{"formula": "ordered Ba2GeSe0.5S3.5", "sg": "P1, No. 1", "xc": "MACE-MPA-0+D3(BJ) (machine-learned potential)", "volume [Å³ per atom]": 27.6}
{"formula": "GePb8C", "sg": "R3m, No. 160", "xc": "DFT-HSE06", "volume [Å³ per atom]": 34.8}